* tetragonal Ta₄NbRe₃ [P4/mmm]: DFT (PBEsol) modulus of rigidity 133 GPa, Young's modulus 343 GPa
* InGa5N6 [P-4m2]: hybrid DFT (HSE06) formation energy from the elements -0.42 eV per atom
* YInS2 [R-3m], wavelength: 355, thickness: 2000, diameter: 50, bias: 3, gap: HSE06, bands: semilocal: HSE06, with r2SCAN's spin-orbit correction calculated photodiode band gap 1.52 eV
* CaY7N8 [Fm-3m]: DFT (r2SCAN) bulk modulus B0 159 GPa
* monoclinic TlI₂ [P2₁/c]: HSE06, on the structure from r2SCAN+rVV10 high-frequency dielectric constant (HSE06) 6.61
* (101̄4)-oriented rhombohedral TiWC₂ surface [R3̄m]: DFT (r2SCAN) E_vac − EF 4.07 eV
* cubic Sr₃Hg₃Sb₄ [I4̄3d]: DFT (r2SCAN) formation energy from the elements -0.71 eV per atom
* cubic Sr₂HgSn [Fm3̄m]: DFT (r2SCAN) density 6.29 g/cm³, decomposition energy (negative if stable) -38 meV/atom, cohesive energy of the solid 2.57 eV per atom
* tetragonal Ag₃GeS₄ [I4̄2m]: r2SCAN+rVV10 bulk modulus B0 67 GPa
* (113)-oriented orthorhombic Cr₄C₃N surface [Fmm2], spin polarization neglected: DFT (r2SCAN) surface energy per unit area 3.86 J/m^2
* monoclinic Ni₄Se₂ClO₆F₃ [Pc], temperature: 300: Boltzmann equation in PET-OMat, on a structure that the potential relaxed and DFT didn't mean LTC at room temperature (phonon Boltzmann equation, machine-learned force field) 2.20 W/(m K), κph at room temperature along the most thermally conductive direction, from the BTE using a machine learning potential (MLP) 2.62 W/(m K), lattice thermal conductivity along the least conductive direction at room temperature (BTE, machine-learned potential) 1.83 W/(m K), κph anisotropy ratio (max/min, 300 K, MLFF + BTE) 1.43, MLIP-BTE average κ_lat at room temperature with no isotope scattering 2.20 W/(m K), MLIP-BTE average phonon linewidth normalized by frequency at room temperature 2.99 %
* B20 CoGe [P213]: DFT (r2SCAN) density 9.05 g/cm³, cohesive energy of the solid 4.32 eV per atom, DOS at the Fermi level 0.25 per eV per atom; vs experiment: CoGe (Ni3Sn4 type, C2/m): density 8.24 g/cm³ (pycnometric)